Simulation summary

Task: estimate the optPBE-vdW result for lanthanum disilicate (La₂Si₂O₇) [Fd3̄m, No. 227] (remark: doubtful: it includes the strain energy of another functional's geometry).
Answer: formation energy from the elements -3.06 eV atom⁻¹